We ran r2SCAN+rVV10 on NbS2Br2 (P-1) and found that its mean Nb Bader volume is 12.4 Å^3, its mean S Bader volume is 23.3 Å^3 and its mean Br Bader volume is 31.5 Å^3.